Simulation summary

* reaction Al(Me-amd)I* → Al(Me-amd)* + I* on Al/Cu-terminated θ-CuAl2(101), Me-amd: N,N'-dimethylacetamidinate: rev-vdW-DF2 Al-I bond length in the transition state (breaking bond) 3.30 Å, absolute value of the transition-state imaginary frequency, frozen slab 42 cm^-1, net Bader charge on the adsorbate in the activated complex 0.35 e, E_ZPE(TS) − E_ZPE(IS) -0.02 eV
* alpha-BeO, antimony in an interstitial position (Sb_i), most stable configuration on the diffusion path: GGA-PBEsol (remark: a rival form or path lies close; not checked against measurements) V_rel (q = -1, E_F = VBM) 35.3 Å^3, trace of the relaxation volume tensor for q = -1, E_F at the CBM 27.6 Å^3
* a-SiO2/a-InGaZnO4 stack, O atom (bonded to 1 Ga at 1.97 Å and 2 In at 2.10 to 2.11 Å; 2.4 Å from the defect's centre; 1.4 Å into the amorphous InGaZnO4 from the interface) at an O vacancy (charge +2; 2.2 Å into the amorphous InGaZnO4 from the interface) in a stack: PBEsol ΔSCF on HSE06 geometries (remark: atoms' shifts narrowly missed their lab check; one small model of the interface; includes a wider rearrangement of the stack; an unsure alignment; the defect has rebonded away from its first site) O 1s CLS vs. the same atom with the defect absent 0.43 eV, initial-state component of the O 1s CLS vs. the same atom in the defect-free cell 0.63 eV, contribution of final-state screening to the oxygen 1s XPS shift compared with the same atom without the defect -0.20 eV
* Ga-Zn-O in the amorphous phase (Ga:Zn at. ratio 5:1), O atom (bonded to 3 Ga; 2.48 Å from the defect) at an O vacancy holding two H (charge 0; as two H on metals; the missing O was bonded to 3 Ga; nearest metals Ga at 1.7 Å, Ga at 1.9 Å, Ga at 2.0 Å, Ga at 3.2 Å and Zn at 3.2 Å): HSE06 on r²SCAN geometries (remark: such values missed their lab check; a learned potential made the glass; includes a lasting rearrangement of the glass) C_Q(¹⁷O) 5.34 MHz
* bixbyite In2O3 (Ia-3, No. 206), molybdenum–vacancy defect pair (MoIn–VIn), 6-fold O-coordinated In site (mean distance 2.18 Å) and 6-fold O-coordinated In site (mean distance 2.19 Å), total magnetic moment 1 μB for q = +1 and 0 μB for q = 0: HSE06 + one-dimensional multiphonon theory (remark: one charge is never the lowest (negative U); the carrier changes its orbital on the way; the host also self-traps holes; from an extrapolated curve; such values missed their lab check badly, and real capture can be far faster) σ_p(T = 300 K) for direct multiphonon capture of a hole at a defect of charge 0 7e-15 cm², σ_p(T = 150 K) for direct multiphonon capture of a hole at a defect of charge 0 1.1e-14 cm², σ_p(T = 450 K) for direct multiphonon capture of a hole at a defect of charge 0 5e-15 cm², hole capture coefficient C_p at room temperature by direct multiphonon capture, initial charge state 0 3.7e-08 cm³/s, local Arrhenius activation energy of the cross-section for capturing a hole at charge 0, near 300 K -0.02 eV
* amorphous Ga2O3, O atom (bonded to 3 Ga; 2.90 Å from the defect) at an O vacancy with one H 2.9 Å away (charge -1; as H on metal; the missing O was bonded to 3 Ga; the metals nearest to the vacant site are Ga at 1.3 Å, Ga at 1.6 Å, Ga at 2.6 Å, Ga at 3.5 Å and Ga at 3.5 Å): r²SCAN (remark: such values missed their lab check; a learned potential made the glass; metals trap two of the electrons) C_Q(¹⁷O) 5.09 MHz, η_Q 0.35
* cubic diamond (C), gold at a substitutional site (AuC), μ_tot(q = 0) = 3 μB, μ_tot(q = -1) = 2 μB: DD-r²SCAN (remark: such values missed their lab check) energy released on relaxing charge state 0 from the equilibrium geometry of charge state -1 to its own 0.20 eV, Huang–Rhys factor S for relaxation in charge state 0 from the geometry of charge state -1 6.8, effective phonon energy ħΩ in charge state 0, along the 0/-1 configuration coordinate 30 meV, energy released on relaxing charge state -1 from the equilibrium geometry of charge state 0 to its own 0.16 eV, Huang–Rhys factor S for relaxation in charge state -1 from the geometry of charge state 0 5.5, effective phonon energy ħΩ in charge state -1, along the 0/-1 configuration coordinate 28 meV
* amorphous SiOCN with 11% H (modelled as Si40O40N18C10H14), reaction Si-C + CH3OH → Si-OCH3 + H-C of one molecule with one Si-C bond, at one 1.98 Å bond picked for a low transition state and for a low product, with the attacked Si bonded to 2 O, 1 N and 1 C, and the leaving C to 2 H and 2 Si at angles of 97°, 109° and 140° to the bond: r²SCAN+rVV10 (remark: barely checked against measurements; the glass is a bond-switching model; probably about 0.2 eV too low, to judge by coupled cluster on molecules) transition-state energy relative to the gas-phase molecule and pristine glass 0.37 eV, E_TS − E(lowest state of the molecule beside the bond) 0.11 eV
* β-Si3N4 (0001) with surface densities of 6.0 nm⁻² for OH and 6.0 nm⁻² for NH, Zr atom (in C11H24N3Zr; bonded to 3 N and 5 C, and to O of the surface) of reacted ZrCp(NMe2)3 (turned into C11H24N3Zr (with H from the slab, on O)), adsorption density 0.67 nm⁻²: HSE06 ΔSCF on r²SCAN+rVV10 geometries (remark: not checked against measurements; the surface is metastable, as it has a lower form; other products may be lower; less sure for a transition metal in a compound) core-electron binding-energy shift, Zr 3d5/2, relative to Zr bonded to 3 N and 5 C in ZrCp(NMe2)3 gas 0.63 eV
* wurtzite GaN (P63mc), Mo on Ga's site, charge +2, spin 1/2, about Cs symmetry, nucleus: Ga with 4 N at 1.91 to 2.02 Å, 3.25 Å from the atom with the most spin, mean of 2 alike: HSE (remark: the isotropic part lacks core polarization) gallium-69 hyperfine parameter along the principal axis of weakest coupling 55.1 MHz, gallium-69 hyperfine parameter along the principal axis of second-strongest coupling 55.4 MHz, principal value of A(⁶⁹Ga) with the greatest magnitude 69.1 MHz
* antipolar orthorhombic ZrO2 (space group Pbca) with substitutional magnesium at 3.12% of cation sites, charge-compensating vacancies at 1.56% of O sites and uncompensated vacancies at another 3.12% of O sites, σ = 0, single SQS configuration, Zr31MgO61: GGA-PBEsol (remark: not checked against measurements) min(a_pc, b_pc, c_pc) 5.019 Å, intermediate pseudocubic lattice parameter 5.062 Å, longest cell edge in the pseudocubic setting 5.235 Å
* In-Zn-O in the amorphous phase (In:Zn at. ratio 2:1), O atom (bonded to 4 In at 2.08 to 2.40 Å), quenched, defect-free, sample ID 3: r²SCAN with semicore states (remark: such values missed their lab check; a learned potential made the glass) C_Q(¹⁷O) 2.10 MHz
* atomic H adsorbed on Al/Rh-terminated RhAl(110) precovered with 13.8 H per nm², cell cross-section 1.01 nm^2: rev-vdW-DF2 (remark: this method missed its lab check on clean surfaces) ΔE_f (vs. H2(g)) -0.05 eV, ΔΔE_ads vs. clean surface (positive = weaker binding) 0.44 eV
* interstitial H near the interface of SiO2 on relaxed Si0.75Ge0.25(001), 5.8 Å deep in the amorphous SiO2 measured from interface #2, number of bonds: 1 to O for charge +1 e, 1 to Si for charge -1 e: HSE (remark: one site in one model; its depth differs with its charge) total spin magnetisation in charge state -1 0.00 μB, shortest interatomic distance from the H atom to a bonded neighbour, Si, charge state -1 1.503 Å, partial charge of the hydrogen atom from intrinsic atomic orbitals, charge state -1 -0.26 e
* sapphire (Al2O3), carbon–magnesium defect pair (CAl–MgAl), charge +1, spin 1/2, about C1 symmetry, nucleus: C with 3 O at 1.29 to 1.30 Å, part of the defect, 2.85 Å from the atom with the most spin: HSE isotropic ¹³C hyperfine coupling constant -0.06 MHz, anisotropic ¹³C HFC A_aniso (A∥ = A_iso + 2A_aniso) 0.83 MHz, spin density integrated over the atom's Voronoi cell 0.000 electrons
* Mg3CdTe4 (P-43m, No. 215), rhodium dopant on a magnesium site (RhMg), atomically ordered alloy: HSE (remark: spin-orbit coupling matters here, and is left out; less sure for a partly filled d or f shell; the host's gap may be too narrow) (+1/0) CTL above the VBM 0.38 eV, (+1/0) CTL below the CBM 2.37 eV, (0/-1) CTL above the VBM 1.75 eV, (0/-1) CTL below the CBM 1.00 eV